DFT results

a cubic Yb(111)/cubic BP(111)B Schottky contact was studied in r2SCAN+rVV10 with HSE06 band edges (remark: this method failed a lab check: a barrier's change between two metals on one substrate), where its ΦBn equals 0.448 eV and its ΦBp equals 1.50 eV. a cubic CoSi2(110)/β-Ba2TiO4(10-1) Schottky contact was studied in r2SCAN+rVV10 with HSE06 band edges (remark: this method failed a lab check: a barrier's change between two metals on one substrate), where its ΦBn equals 2.09 eV and its ΦBp equals 3.67 eV. Within r2SCAN+rVV10 with HSE06 band edges, Mo(110) on LaAlO3(10−14) (rhombohedral perovskite structure) is found to have a ΦBn of 1.28 eV. Within r2SCAN+rVV10 with HSE06 band edges, a hexagonal Hf(0001)/rhombohedral KLaS2(0001) Schottky contact (remark: this method failed a lab check: a barrier's change between two metals on one substrate) is found to have a ΦBn of 3.07 eV and a ΦBp of 0.378 eV.